## Ga vacancy with 3 added H near the amorphous HfO2/amorphous InGa3Zn2O8 interface, 3.0 Å from interface 1 on the amorphous InGa3Zn2O8 side
hybrid DFT (HSE06) results
remark: one site in one model; shallow levels aren't counted; includes a wider rearrangement of the stack
equilibrium charge state for EF = E_VBM of a-InGa3Zn2O8: 3 e
charge state of lowest formation energy at the conduction band minimum of amorphous InGa3Zn2O8: 0.00 e